compound  symmetry  case  functional  result
C7Ge5Ti2  #160  (0001) plane strained biaxially by +1.2%  PET-OMat-S (machine-learned potential)  strain energy per atom 4.286 meV/atom; mean in-plane stress σ∥ (positive = tensile) 4.314 GPa
1T-HfS2  P-3m1  +2.4% uniaxial strain along [1-100]  rev-vdW-DF2  strain energy per atom 5.096 meV/atom; uniaxial stress (tension positive) 3.183 GPa
Br6Li2RbSb  #148  (0001) plane strained biaxially by +1.6%  DFT-PBEsol  strain energy per atom 1.683 meV/atom; mean in-plane stress σ∥ (positive = tensile) 0.489 GPa
lithium tetraiodoaluminate  #82  -1.5% (100) biaxial strain, out-of-plane dimension fixed  DFT-r2SCAN  strain energy per atom 1.075 meV/atom; mean in-plane stress σ∥ (positive = tensile) -0.294 GPa
titanite-type CaGe2O5  C2/c  -3% uniaxial strain along [010]  rigid-ion Morse (force field)  strain energy per atom 7.447 meV/atom; uniaxial stress (tension positive) -6.495 GPa
Ca6S5Se  #12  -1% uniaxial strain parallel to [100]  MACE-MPA-0 (machine-learned potential)  strain energy per atom 0.644 meV/atom; uniaxial stress (tension positive) -0.860 GPa
YNiAuZn  R3m  +1.5% biaxial strain in the (0001) plane  SevenNet-l3i5 (machine-learned potential)  strain energy per atom 3.435 meV/atom; mean in-plane stress σ∥ (positive = tensile) 1.941 GPa
Al3AsInP3  #25  (001) plane strained biaxially by +1.5%  SevenNet-l3i5 (machine-learned potential)  strain energy per atom 3.202 meV/atom; mean in-plane stress σ∥ (positive = tensile) 1.492 GPa
Mg2ZnCdTe4  Pm  +2.4% biaxial strain in the (001) plane, other dimensions held  SevenNet-l3i5 (machine-learned potential)  strain energy per atom 9.108 meV/atom; mean in-plane stress σ∥ (positive = tensile) 1.704 GPa
Al2Se4Te  #87  -3% uniaxial strain parallel to [110]  DFT-r2SCAN  strain energy per atom 2.845 meV/atom; uniaxial stress (tension positive) -1.176 GPa
As4MgPb2Zn  #82  +1.2% uniaxial strain parallel to [100]  DFT-HSE06  strain energy per atom 0.721 meV/atom; uniaxial stress (tension positive) 0.633 GPa
scheelite-type calcium tungstate  -  +1.5% uniaxial strain parallel to [001]  SevenNet-l3i5 (machine-learned potential)  strain energy per atom 0.796 meV/atom; uniaxial stress (tension positive) 1.233 GPa